Simulation summary

PBEsol ΔSCF on r2SCAN geometries gives Be on Al's site next to Hf on Al's site in wurtzite AlN in P63mc (charge 0, atom: N with 1 Be at 1.84 Å, 2 Al at 1.87 Å and 1 Hf at 2.00 Å, 1.8 Å from the defect) (remark: such values missed their lab check) a binding-energy shift of the N 1s photoemission peak from its position in the defect-free material of -0.32 eV.
HSE06 predicts that an O_i center in HfZrO4 in Pc, no. 7 (total magnetic moment 1 μB for q = +1 and 0 μB for q = 0) (remark: one charge is never the lowest (negative U); such energies were too low in their lab check) has an E_em^vert (e⁻ capture, initial q = +1) of 3.47 eV.
optB88-vdW on rev-vdW-DF2 geometries predicts that an ordered monolayer of the silanetriol C18H40O3Si (O-H* + R-Si(OH)3 → O-Si(OH)2R* + H2O, R = octadecyl) on hydroxylated monoclinic ZrO2(-111) at a bridging-OH density of 4.5 nm⁻² (4.51 × 10¹⁴ molecules/cm², 2 per cell) (remark: this kind of calculation missed its lab check; such changes were mostly too negative; the silanes aren't cross-linked; includes a rearrangement of the surface) has a coating-induced work function change Δφ from the vacuum level shift under flat-band conditions of 0.74 eV.
r2SCAN on HSE06 geometries gives a Zn_In-N_O pair in c-In2O3 (+3 charge state, spin-1/2, at the In site with 6 O neighbors at an average distance of 2.19 Å, near-C1 symmetry) a spin population summed over all In atoms of 0.03 electrons, a spin population summed over all N atoms of 0.57 electrons, a spin population summed over all O atoms of 0.36 electrons and a spin population summed over all Zn atoms of 0.03 electrons.
r2SCAN predicts that a V_O-Be_Ga pair in β-Ga2O3 in C2/m, no. 12 (lowest formation energy configuration for each q) (remark: not checked against measurements) has a lowest principal value of the defect elastic dipole, q = -1, Fermi energy at the valence-band maximum (expansion positive) of -12.5 eV, a P_2 (principal elastic dipole components ordered P_1 ≤ P_2 ≤ P_3, positive = expansive), q = -1, E_F = E_VBM of -2.4 eV and a largest elastic dipole eigenvalue at charge -1, Fermi energy at the valence-band maximum (positive if the lattice expands) of 2.9 eV.
r2SCAN gives interstitial H at the (011) twin boundary in monoclinic HfO2 (most stable interstitial site, charge +1, one solute atom per 1.13 nm²) (remark: not checked against measurements; no finite-size charge correction; the two grains differ in potential) a ΔE for moving the solute from an interstitial site in bulk HfO2 to the segregation site (negative = downhill) of -0.36 eV.
RPBE//rev-vdW-DF2 predicts that the reaction CH3CH2I* → CH3CHI* + H* on Mo(110) precovered with 3.6 PF3 per nm² (1.12 nm² cell) (remark: the path may rise further; any barrier to entering the layer is left out; only an estimate, as no saddle converged; further bonds break past the saddle; the top lies below the separated reactants or products) has a transition-state level on the energy profile, with the gas-phase reactant as zero of 0.40 eV.
rev-vdW-DF2 gives an ordered monolayer of the silanetriol C10H7F17O3Si (O-H* + R-Si(OH)3 → O-Si(OH)2R* + H2O, R = 1H,1H,2H,2H-perfluorodecyl) on Si(111), with one OH on each top Si atom (remark: this kind of calculation missed its lab check; the silanes aren't cross-linked) a most stable coverage by energy per molecule (among 2.23, 2.61 and 3.13) of 2.23 molecules/nm².